With HSE06 on r2SCAN geometries, we obtain for an O atom (bonded to 2 Ga and 1 Zn; 3.49 Å from the defect) at an O vacancy (charge 0; the missing O was bonded to 3 In and 1 Ga; nearest metals In at 1.5 Å, In at 2.1 Å, In at 2.4 Å, Ga at 2.8 Å and In at 3.7 Å) in amorphous InGaZnO4 (cooled at 270 K/ps) (remark: such values missed their lab check; a learned potential made the glass) a ¹⁷O QCC (C_Q) of 3.92 MHz.